r²SCAN predicts that Cu3 Se2 (space group R32, rhombohedral) (at 4 GPa) has a density of states within about 0.2 eV of the Fermi level of 0.814 states/eV per atom.
GGA-PBEsol predicts that O6 Ru1 Sr2 Zr1 (space group P4/mmm, tetragonal) has a density of states within about 0.2 eV of the Fermi level of 0.352 states/eV per atom and a spin polarisation near the Fermi level of -4.62 %.
HSE predicts that HfTa (space group Pm-3m) (-2.25% biaxial strain in the (001) plane) has a density of states within about 0.2 eV of the Fermi level of 1.494 states/eV per atom, a mean Fermi velocity of 4.713 10⁵ m/s and a mean in-plane stress, positive in tension of 2.450 GPa.
DFT-LDA gives Pb1 Se1 (space group Amm2, orthorhombic) (on the lattice of PbS) a density of states within about 0.2 eV of the Fermi level of 0.060 states/eV per atom.
BEEF-vdW predicts that hexagonal Ge2Sb2Te5 (space group P-3m1) (+3% shear strain between [1-100] and [0001]) (remark: doubtful: the k-mesh, or the interpolation on it, may be too coarse) has a density of states within about 0.2 eV of the Fermi level of 0.134 states/eV per atom.
r²SCAN predicts that WC-type ZrTe has a density of states within about 0.2 eV of the Fermi level of 0.142 states/eV per atom, a shear modulus (Hill average) of 59.40 GPa, a Young's modulus (Hill average) of 148.7 GPa, an elastic constant C11 of 138.1 GPa, an elastic constant C12 of 61.58 GPa and an elastic constant C13 of 80.28 GPa.
r²SCAN predicts that Ir4 Sc1 Ti2 V2 Y1 (space group C222, orthorhombic) (-4.5% biaxial strain in the (001) plane) has a density of states within about 0.2 eV of the Fermi level of 0.573 states/eV per atom, an energy relative to the unstrained cell of 59.40 meV/atom and a mean in-plane stress, positive in tension of -11.68 GPa.
GGA-PBEsol gives SnCd4Se4Te (space group R3m) (+2.4% biaxial strain in the (0001) plane) a density of states within about 0.2 eV of the Fermi level of 0.148 states/eV per atom, an energy relative to the unstrained cell of 7.905 meV/atom and a mean in-plane stress, positive in tension of 2.224 GPa.
GGA-PBEsol gives C2 Ge2 Pb1 (space group Ima2, orthorhombic) (on the lattice of Ge2SnC2) a density of states within about 0.2 eV of the Fermi level of 0.362 states/eV per atom.
r²SCAN predicts that Al5 Cu3 (space group C2/m, monoclinic) has a density of states within about 0.2 eV of the Fermi level of 0.310 states/eV per atom.
GGA-PBEsol predicts that Al3 As3 B1 Sb1 (space group P3m1, trigonal) has a density of states within about 0.2 eV of the Fermi level of 0.120 states/eV per atom, a shear modulus (Hill average) of 34.67 GPa, a Young's modulus (Hill average) of 89.43 GPa, an elastic constant C11 of 110.4 GPa, an elastic constant C12 of 48.57 GPa and an elastic constant C13 of 38.64 GPa.
GGA-PBEsol predicts that La4 P1 Se3 (space group I4/mmm, tetragonal) (+0.75% biaxial strain in the (001) plane) has a density of states within about 0.2 eV of the Fermi level of 0.505 states/eV per atom, an energy relative to the unstrained cell of 1.979 meV/atom and a mean in-plane stress, positive in tension of 1.504 GPa.
GGA-PBEsol gives Sc5PSe4 (space group I4/m) a density of states within about 0.2 eV of the Fermi level of 0.507 states/eV per atom.
r²SCAN gives La4As2SSe2 (space group C2/m) a density of states within about 0.2 eV of the Fermi level of 0.319 states/eV per atom.
GGA-PBEsol gives As3 Cr1 Mo1 P1 (space group Cm, monoclinic) a density of states within about 0.2 eV of the Fermi level of 0.339 states/eV per atom.
DFT-LDA predicts that Mn1 Ni4 Pt2 (space group C2/m, monoclinic) has a density of states within about 0.2 eV of the Fermi level of 1.551 states/eV per atom, a spin polarisation near the Fermi level of -34.50 % and a largest spin moment on one atom of 3.296 μB.
MS-B86bl predicts that ScFe5 (space group P6/mmm) has a density of states within about 0.2 eV of the Fermi level of 0.853 states/eV per atom, a spin polarisation near the Fermi level of 1.08 % and a largest spin moment on one atom of 2.375 μB.
mBEEF gives Mg1 Zn8 (space group I4/mmm, tetragonal) a density of states within about 0.2 eV of the Fermi level of 0.288 states/eV per atom.
GGA-PBEsol predicts that Ni3 Pt4 Ru1 (space group I4/mmm, tetragonal) has a density of states within about 0.2 eV of the Fermi level of 1.608 states/eV per atom, a spin polarisation near the Fermi level of -33.29 %, a shear modulus (Hill average) of 114.6 GPa, a Young's modulus (Hill average) of 300.4 GPa, an elastic constant C11 of 379.5 GPa and an elastic constant C12 of 229.1 GPa.
r²SCAN predicts that LaPtGe (space group P63/mmc) (on the lattice of LaCuGe) has a density of states within about 0.2 eV of the Fermi level of 0.915 states/eV per atom.
GGA-PBEsol gives Hf1 Lu1 N2 (space group R-3m, rhombohedral) a density of states within about 0.2 eV of the Fermi level of 0.210 states/eV per atom and a mean Fermi velocity of 9.243 10⁵ m/s.
vdW-DF3-opt2 predicts that In3 Se1 (space group Imm2, orthorhombic) has a density of states within about 0.2 eV of the Fermi level of 0.329 states/eV per atom and a mean Fermi velocity of 8.715 10⁵ m/s.
LDA (VWN) gives Co5 Pd4 (space group I4/mmm, tetragonal) (no spin) a density of states within about 0.2 eV of the Fermi level of 2.812 states/eV per atom.
AM05 gives C1 Nb2 Pb1 (space group P63/mmc, hexagonal) (on the lattice of Nb2GaC) a density of states within about 0.2 eV of the Fermi level of 0.410 states/eV per atom.
rev-vdW-DF2 predicts that Ir6 Ti1 V1 (space group P-6m2, hexagonal) has a density of states within about 0.2 eV of the Fermi level of 0.605 states/eV per atom.
GGA-PBEsol predicts that Ag1 Cu1 Mg1 Zn6 (space group Cm, monoclinic) (-0.75% biaxial strain in the (010) plane) has a density of states within about 0.2 eV of the Fermi level of 0.250 states/eV per atom, an energy relative to the unstrained cell of 0.645 meV/atom and a mean in-plane stress, positive in tension of -0.991 GPa.
r²SCAN gives Mg7 Sn1 (space group P-6m2, hexagonal) (remark: doubtful) a density of states within about 0.2 eV of the Fermi level of 0.454 states/eV per atom.
r2SCAN+rVV10 gives B1 Fe1 (space group P-6m2, hexagonal) (+1.5% uniaxial strain along [1-100], other dimensions held) a density of states within about 0.2 eV of the Fermi level of 0.414 states/eV per atom, a mean Fermi velocity of 3.865 10⁵ m/s, an energy relative to the unstrained cell of 2.730 meV/atom and a uniaxial stress, positive in tension of 7.228 GPa.
r²SCAN gives Al4 Cu1 Pt2 (space group I4/mmm, tetragonal) a density of states within about 0.2 eV of the Fermi level of 0.295 states/eV per atom, a shear modulus (Hill average) of 65.95 GPa, a Young's modulus (Hill average) of 170.0 GPa, an elastic constant C11 of 253.3 GPa, an elastic constant C13 of 94.74 GPa and an elastic constant C33 of 213.9 GPa.
r²SCAN gives HfWAg (space group P4/nmm) (on the lattice of HfTaAg) a density of states within about 0.2 eV of the Fermi level of 0.434 states/eV per atom.
MS1 predicts that Ba2 Cu1 Pt1 (space group R3m, rhombohedral) (-1.5% biaxial strain in the (0001) plane) has a density of states within about 0.2 eV of the Fermi level of 0.888 states/eV per atom and a mean Fermi velocity of 3.161 10⁵ m/s.
HSE gives Mg4Pt2GaSn (space group P-6m2) (-0.5% uniaxial strain along [1-100]) a density of states within about 0.2 eV of the Fermi level of 0.145 states/eV per atom.